* Cu(AsF6)2 (P-1): r2SCAN+rVV10 bulk modulus 29 GPa